DFT results

1. Ag2BiO3 (Pnn2): HSE06 with spin–orbit coupling number density of carriers of each sign without doping at 900 K 2.8e+16 cm^-3
2. Td-WTe2: r2SCAN+rVV10 (remark: may be too low, without LO-TO splitting) highest phonon frequency ω_max 240 cm-1
3. orthorhombic YbAl2S4 (Cccm), T = 600 K: r²SCAN lattice thermal conductivity along the a axis within a single 100 nm grain 2.7 W/m-K, lattice thermal conductivity κ_L of an individual 100 nm crystallite along the b axis 0.71 W/m-K, intragrain lattice thermal conductivity along c for a grain size of 100 nm 0.68 W/m-K
4. orthorhombic Ca3Cu2O5 (Immm): r²SCAN rms atomic displacement of calcium per Cartesian direction at 298 K 0.076 angstrom, rms atomic displacement of copper per Cartesian direction at 298 K 0.068 angstrom, rms atomic displacement of oxygen per Cartesian direction at 298 K 0.084 angstrom